Simulation summary

## In$_3$Sr$_7$O$_2$ (#65)
r²SCAN results
remark: the magnetic order is undecided
net magnetization: 0.02 μ_B/atom

## Ti$_4$Y$_2$Ba$_6$O$_{17}$ (#194)
r²SCAN results
net magnetization: 0.00 μ_B/atom

## Cr$_7$Zn$_2$SbSe$_2$S$_6$ (#162)
r²SCAN results
net magnetization: 1.50 μ_B/atom

## Sr2MgMn2As2O2 (I4/mmm)
r²SCAN results
net magnetization: 0.00 μ_B/atom